Computed values

Crystal & Space group & Case & Functional & Remark & Surface energy σ [J m-2] \\
\hline
ScAsS & P4/nmm, no. 129 & (0 0 1) face & r²SCAN & - & 0.59 \\
SrLa$_{4}$Pb$_{2}$GeBi & C2/m, no. 12 & (1 3 $\bar{1}$) face & r²SCAN & - & 0.86 \\
tetragonal BFO & - & (2 1 2) face & r2SCAN+U & may be polar & 0.86 \\
Cs$_{2}$PbGe & I4$_{1}$/a, no. 88 & (0 0 1) face & r²SCAN & - & 0.25 \\